Simulation summary

| formula | space group | method | states at the Fermi level [per eV per atom] |
|---|---|---|---|
| YRhBC | P4/nmm | r²SCAN | 0.36 |